DFT-HSE06 run on ScSb [P63/mmc] (remark: doubtful) finished: D(E) averaged from about 0.4 eV below to about 0.4 eV above EF = 0.112 states/eV per atom
DFT-r2SCAN run on InTeS2(11-20) surface [R-3m], slab thickness = 5.7 Å (remark: doubtful: the k-mesh, or the interpolation on it, may be too coarse) finished: D(E) averaged from about 0.2 eV below to about 0.2 eV above EF = 0.282 states/eV per atom
DFT-PBEsol run on orthorhombic TiCaO3(001) surface, slab thickness = 5.3 Å finished: electron affinity = 3.01 eV
PBEsol+DMFT run on Fe4MoTa [F-43m], Mn on the Mo site, 1-in-4 replacement finished: largest paramagnetic-state d-shell local moment at long times = 3.341 Bohr magnetons, instantaneous d-shell moment (maximum over sites) = 3.557 Bohr magnetons
MACE-MPA-0 (machine-learned potential) run on IrTiSc [P31m], W on the Ti site, 1-in-9 replacement finished: energy of substitution = 1.07 eV
DFT-PBEsol run on W2NbTa [P4/mmm] finished: Debye temperature from elastic constants = 296.2 K
DFT-PBEsol run on AuBa2P [R-3m], neutral H interstitial defect, 28-atom cell, chemical potentials of the pure elements (remark: doubtful) finished: formation energy = -0.31 eV
MACE-MPA-0 (machine-learned potential) run on Zr4Ca3SrN8 [C2/m] finished: Debye temperature from elastic constants = 622.3 K
DFT-r2SCAN run on BiSnAu(11-20) surface [P3m1], slab thickness = 4.2 Å (remark: doubtful: it includes the strain energy of another functional's geometry) finished: surface energy per unit area = 0.52 J m-2
DFT-PBEsol run on Zn3Ca2(100) surface [Immm], slab thickness = 6.6 Å finished: surface energy per unit area = 0.89 J m-2
B3PW91 run on NbTaLa2O8 [C2], neutral Ar interstitial defect, 24-atom supercell finished: computed largest spacing between adjacent energy levels near the Fermi level = 5.218 eV, computed energy separation between the highest filled and lowest empty states = 5.218 eV
HSE06+D3(BJ) run on Hf2VS6 [R-3], sheet, 2 layers finished: ionization potential = 6.70 eV
DFT (LDA) run on Zn7HgS7Te [Pm], In on the Zn site (site 7 of 7), 1-in-14 replacement (remark: doubtful: it includes the strain energy of another functional's geometry) finished: energy of substitution = 1.73 eV
MACE-MPA-0 (machine-learned potential) run on Hf4Ir4Co2Ni2Al3Ga [Fmm2] finished: bulk modulus = 197 GPa
r2SCAN+D3(BJ)-ATM run on InSe3 [P1], 2D form, 2L (remark: doubtful) finished: electron affinity = 4.09 eV
rVV10 run on ScSe2 [P-1], 2D form, 2L finished: computed electronic band gap = 1.21 eV